Computed values

[LDA (VWN)] intermetallic VNbFe4 (F-43m, no. 216), at the lattice parameters of VReFe4 (remark: doubtful): density of states within about 0.2 eV of the Fermi energy = 1.500 states/eV per atom, spin polarization near the Fermi level = -1.35 %, maximum atom-resolved spin moment = 0.919 Bohr magnetons
[r2SCAN+D3(BJ)] Cu3CS4 (I-42m): density of states within about 0.2 eV of the Fermi energy = 0.618 states/eV per atom
[OFR2] intermetallic Mn2CoNi (Cmmm, no. 65): density of states within about 0.2 eV of the Fermi energy = 1.179 states/eV per atom, average Fermi velocity = 2.883 10⁵ m/s, spin polarization near the Fermi level = 43.90 %, maximum atom-resolved spin moment = 1.378 Bohr magnetons
[LDA (VWN)] HfMnC (P-62m), -2.4% biaxial strain in the (0001) plane: density of states within about 0.2 eV of the Fermi energy = 0.692 states/eV per atom
[MS-B86bl] intermetallic Hf4MnCu (P4/mmm, no. 123), uniaxial strain ε = +1% along [100]: density of states within about 0.2 eV of the Fermi energy = 0.961 states/eV per atom, maximum atom-resolved spin moment = 0.000 Bohr magnetons
[HSE06] intermetallic AuCu2In2 (I4mm, no. 107): density of states within about 0.2 eV of the Fermi energy = 0.284 states/eV per atom
[r2SCAN-L] intermetallic HfWMn4 (F-43m, no. 216), at the lattice parameters of TiWMn4: density of states within about 0.2 eV of the Fermi energy = 1.490 states/eV per atom
[SCAN] intermetallic WMo2Ru3 (P-6m2, no. 187): density of states within about 0.2 eV of the Fermi energy = 0.807 states/eV per atom
[HSE12] platinum nickel silicide PtNi3Si2 (P-6m2, no. 187), at 4.5 gigapascals: density of states within about 0.2 eV of the Fermi energy = 0.282 states/eV per atom
[PBEsol] YZr2N3 (I4/mmm): density of states within about 0.2 eV of the Fermi energy = 0.266 states/eV per atom
[rVV10] niobium telluride NbTe3 (Cmcm, no. 63): density of states within about 0.2 eV of the Fermi energy = 0.479 states/eV per atom, VRH shear modulus G = 22.37 GPa, Young's modulus E in the Hill approximation = 56.89 GPa, ν_VRH = 0.272
[TPSS] TaCo2Al5 (I4/mmm): density of states within about 0.2 eV of the Fermi energy = 0.194 states/eV per atom
[r2SCAN+rVV10] intermetallic Ti6CoPd (I4/mmm, no. 139): density of states within about 0.2 eV of the Fermi energy = 1.124 states/eV per atom
[r2SCAN+rVV10] Ta3W3Cr2 (Immm), on the lattice of Ta3W3Mo2: density of states within about 0.2 eV of the Fermi energy = 0.604 states/eV per atom
[PBEsol+SOC] intermetallic CoRh4 (I4/m, no. 87): density of states within about 0.2 eV of the Fermi energy = 1.415 states/eV per atom, maximum atom-resolved spin moment = 1.627 Bohr magnetons, max. abs. orbital moment on a single atom = 0.082 Bohr magnetons
[HSE12s] intermetallic NbIr (P4/mmm, no. 123): density of states within about 0.2 eV of the Fermi energy = 0.593 states/eV per atom, average Fermi velocity = 8.527 10⁵ m/s
[r2SCAN] intermetallic RuPt6Ni (P4/mmm, no. 123): density of states within about 0.2 eV of the Fermi energy = 1.041 states/eV per atom, spin polarization near the Fermi level = -7.54 %, VRH shear modulus G = 89.25 GPa, Young's modulus E in the Hill approximation = 238.2 GPa, C11 = 322.4 GPa, C12 = 198.8 GPa
[r2SCAN-L] Mg4Pt2GaSn (P-6m2), -0.5% uniaxial strain along [1-100]: density of states within about 0.2 eV of the Fermi energy = 0.175 states/eV per atom
[r2SCAN] intermetallic Fe2Ni3Cu (P4/mmm, no. 123), (110) in-plane biaxial strain of -0.75%: density of states within about 0.2 eV of the Fermi energy = 0.617 states/eV per atom, spin polarization near the Fermi level = -57.14 %, maximum atom-resolved spin moment = 2.862 Bohr magnetons
[LDA] intermetallic Zr3Au2In (P4/mmm, no. 123), uniaxial strain ε = -1% along [001]: density of states within about 0.2 eV of the Fermi energy = 0.830 states/eV per atom, σ (uniaxial, tension positive) = -0.849 GPa
[r2SCAN] vanadium chromium boride VCrB2 (Amm2, no. 38), at the lattice parameters of TiVB2: density of states within about 0.2 eV of the Fermi energy = 0.600 states/eV per atom, average Fermi velocity = 3.150 10⁵ m/s
[PBEsol] NdSb2O4Cl (P4/mmm, no. 123): density of states within about 0.2 eV of the Fermi energy = 0.777 states/eV per atom, spin polarization near the Fermi level = 97.25 %, VRH shear modulus G = 41.49 GPa, Young's modulus E in the Hill approximation = 107.0 GPa, C11 = 183.8 GPa, C12 = 92.85 GPa
[rev-vdW-DF2] PtTaS2Se2 (P2/m, no. 10): density of states within about 0.2 eV of the Fermi energy = 0.547 states/eV per atom
[PBEsol] Cd2PbSeTe2 (I4/mmm, no. 139): density of states within about 0.2 eV of the Fermi energy = 0.320 states/eV per atom, VRH shear modulus G = 24.97 GPa, Young's modulus E in the Hill approximation = 65.00 GPa, C11 = 85.93 GPa, C12 = 49.95 GPa, C13 = 28.43 GPa
[HSE06] Ni2W2Si3Ge (P4mm), +4.5% shear strain between [100] and [001]: density of states within about 0.2 eV of the Fermi energy = 0.553 states/eV per atom, E_strain = 2.333 meV/atom, τ = 0.846 GPa
[HSE06] Mg4YSe5 (I4/mmm): density of states within about 0.2 eV of the Fermi energy = 0.169 states/eV per atom
[r2SCAN-L] yttrium osmium platinum silicide Y2OsPt3Si4 (P-4m2, no. 115), (001) in-plane biaxial strain of +2.4%: density of states within about 0.2 eV of the Fermi energy = 0.304 states/eV per atom
[r2SCAN+SOC] AlB2-type NbB2 (P6/mmm): density of states within about 0.2 eV of the Fermi energy = 0.330 states/eV per atom
[MGGAC] intermetallic Ag4Au5Zn (P2/m, no. 10), +1% strain along the [100] axis, no transverse cell relaxation: density of states within about 0.2 eV of the Fermi energy = 0.266 states/eV per atom
[MS-PBEl] hafnium tantalum selenide HfTaSe4 (P-3m1, no. 164): density of states within about 0.2 eV of the Fermi energy = 0.392 states/eV per atom
[r2SCAN] V2CrRuN4 (P3m1), -1.2% uniaxial strain along [1-100]: density of states within about 0.2 eV of the Fermi energy = 0.586 states/eV per atom, E_strain = 1.984 meV/atom, σ (uniaxial, tension positive) = -5.946 GPa
[MS-PBEl] molybdenum chromium aluminum carbide Mo3CrAl2C2 (P3m1, no. 156), shear strain of +2.25% between the [1-100] and [11-20] directions: density of states within about 0.2 eV of the Fermi energy = 0.569 states/eV per atom